[PBE] Sc3BSn (Pm-3m), in the Sc3BPb lattice: longitudinal sound speed in the polycrystalline material = 6.217 km/s, polycrystalline transverse sound velocity = 3.928 km/s, Debye temperature (elastic) = 469.3 K